DFT results

NH3(ads) → NH2(ads) + H(ads) on Si-terminated RhSi(011) (MnP type, axes b < a < c) by RPBE//rev-vdW-DF2 → Ea from the adsorbed reactant 0.91 eV, apparent activation barrier, referenced to the gas-phase reactant 0.18 eV
elementary step CH3Br* → CH3* + Br* over the silicon-terminated (021) facet of C49-phase TiSi2 (axis convention a < c < b) by optB88-vdW//rev-vdW-DF2 (remark: the same calculation in rev-vdW-DF2 missed its lab check) → Ea from the adsorbed reactant 0.56 eV, apparent activation barrier, referenced to the gas-phase reactant 0.14 eV
reaction Ru(tmm)* → Ru(CH2C(CH)CH2)* + H* on Ru(10-15), tmm: trimethylenemethane by r2SCAN+rVV10//rev-vdW-DF2 (remark: the same calculation in rev-vdW-DF2 missed its lab check) → Ea from the adsorbed reactant 0.61 eV
reaction cyclo[CH2CH2CH2CHCH]* → cyclo[CH2CH2CHCHCH]* + H* on Al-terminated γ-TiAl(110) by r2SCAN+rVV10//rev-vdW-DF2 (remark: the same calculation in rev-vdW-DF2 missed its lab check; the slab's lower magnetic state isn't used) → Ea from the adsorbed reactant 1.25 eV, apparent activation barrier, referenced to the gas-phase reactant 0.67 eV
the reaction IrF6* → IrF5* + F* on Si-terminated IrSi(011) (axes b < a < c) by RPBE//rev-vdW-DF2 (remark: it probably has a faster way to split; the saddle is mainly another motion than the bond's breaking) → Ea from the adsorbed reactant 0.30 eV, apparent activation barrier, referenced to the gas-phase reactant -3.12 eV
loss of one H atom from adsorbed CCHCHCCHCHC to the Rh(211) surface, leaving CCHCHCCHCC* and H* by optB88-vdW//rev-vdW-DF2 (remark: the same calculation in rev-vdW-DF2 missed its lab check) → Ea from the adsorbed reactant 1.34 eV
reaction PhMe* → cyclo[C(CH2)CHCHCHCHCH]* + H* on Mo(110) by RPBE//rev-vdW-DF2 → Ea from the adsorbed reactant 0.33 eV, apparent activation barrier, referenced to the gas-phase reactant -0.48 eV
reaction Mo((CH3)3CN)2(N(CH3)2)2(NH)* → Mo((CH3)3CN)2(HN(CH3)2)(N(CH3)2)N* on Mo/N-terminated β-Mo2N(001) by r2SCAN+rVV10//rev-vdW-DF2 (remark: the same calculation in rev-vdW-DF2 missed its lab check; further bonds break past the saddle) → Ea from the adsorbed reactant 0.88 eV